First-principles data

- M-phase (P21/c) Hf0.5Zr0.5O2 (001) film with 2 layers of metal ions and vacuum on both sides, layered Hf/Zr ordering, 2 adsorbed H2O per face, 27 Å² surface cell: PBEsol on r2SCAN+rVV10 geometries (remark: the same calculation in r2SCAN+rVV10 missed its lab check) surface energy per unit area (mean of both faces, relative to the crystal and free H2O at 0 K) -0.1 J/m2